DFT results

tetragonal hafnium zirconium oxide (HfZr3O8) in I-42m by PET-MAD-S 1.6 (machine-learned potential) -> average volume per atom 11 Å3/atom